DFT results

Task: estimate the RPBE//rev-vdW-DF2 result for the reaction C2H5* → CH3* + CH2* on Al-terminated γ-TiAl(110) (remark: not checked against measurements).
Answer: reaction energy at infinite separation of the adsorbed species 0.09 eV